r2SCAN gives defect complex of an oxygen vacancy and an added fluorine atom near the a-HfO2/a-Al2O3 heterointerface (1.9 Å into the amorphous Al2O3 from interface 1) (remark: one site in one model; a lower structure may be missing; not checked against measurements) a fluorine binding energy with respect to interstitial F 5.5 Å into amorphous Al2O3 (positive = bound), Fermi level at the valence-band maximum of amorphous HfO2 of 2.20 eV and a F binding energy relative to interstitial F 5.5 Å into a-Al2O3, positive if bound, EF at midgap of a-HfO2 of 2.20 eV.